At the hybrid DFT (HSE06) level, tetragonal CuPmOSe (space group #129) (remark: 4f levels left out) shows a calculated bandgap of 2.64 eV.